Calculated properties

When gaseous IrCp(CO)(SMe2) (name: carbonyl(cyclopentadienyl)(dimethyl sulfide)iridium) is calculated with G0W0@ωB97X-D3(BJ)//ωB97X-D3(BJ) (remark: not checked against measurements), the ionisation energy of occupied level 1, counted from the highest, degenerate levels grouped is 6.5 eV, the ionisation energy of occupied level 2, counted from the highest, degenerate levels grouped is 7.4 eV, the ionisation energy of occupied level 3, counted from the highest, degenerate levels grouped is 8.1 eV, the ionisation energy of occupied level 4, counted from the highest, degenerate levels grouped is 8.6 eV, the ionisation energy of occupied level 5, counted from the highest, degenerate levels grouped is 9.1 eV and the ionisation energy of occupied level 6, counted from the highest, degenerate levels grouped is 10.0 eV.